With hybrid DFT (HSE06), we obtain for a (10-10)-oriented surface of La3Rh2NiSn3 (P-62m) (slab thickness = 19.4 Å) a density of states within about 0.2 eV of the Fermi energy of 0.423 states/eV per atom.
Calculations on a (010) surface slab of LaIrAl (approximately 8 Å thick, indexed in the ordered unit cell, with In on the outermost Al sites) with MS0 yield a density of states within about 0.2 eV of the Fermi energy of 0.760 states/eV per atom.
Calculations on a (11-20)-oriented surface of Pd8AuSn6 (R-3) (slab thickness = 7.8 Å) with hybrid DFT (HSE06) yield a density of states within about 0.2 eV of the Fermi energy of 0.407 states/eV per atom.
Calculations on a (001) film of Se (about 11 Å thick) with HSE06+D3(BJ) yield a density of states within about 0.2 eV of the Fermi energy of 0.228 states/eV per atom.
With DFT-PBEsol, we obtain for the (100) surface of CuGe2As3 (Imm2) (7.9 Å film) a density of states within about 0.2 eV of the Fermi energy of 0.331 states/eV per atom.
With r²SCAN+SOC, we obtain for PuOF (P4/nmm) (remark: doubtful) a density of states within about 0.2 eV of the Fermi energy of 0.359 states/eV per atom.
With DFT (r2SCAN), we obtain for a (110)-oriented surface of Pd8Cu (I4/mmm) (slab thickness = 17.3 Å) a density of states within about 0.2 eV of the Fermi energy of 1.506 states/eV per atom.
With DFT (r2SCAN), we obtain for the (100) surface of ScPtPdZn (I-4m2) (8.2 Å film) a density of states within about 0.2 eV of the Fermi energy of 0.526 states/eV per atom.
With WC, we obtain for a (10-10)-oriented surface of SrAu2In (P63/mmc) (slab thickness = 12.4 Å) a density of states within about 0.2 eV of the Fermi energy of 0.488 states/eV per atom.
With r²SCAN+rVV10, we obtain for a sheet of PtTe2 (P63mc) (3 layers) a density of states within about 0.2 eV of the Fermi energy of 0.240 states/eV per atom.
Calculations on Au3Sn2Ge2 (C2/m) with r²SCAN+SOC yield a density of states within about 0.2 eV of the Fermi energy of 0.320 states/eV per atom.
Calculations on Os2B3 (P63/mmc) with r²SCAN+SOC yield a density of states within about 0.2 eV of the Fermi energy of 0.152 states/eV per atom.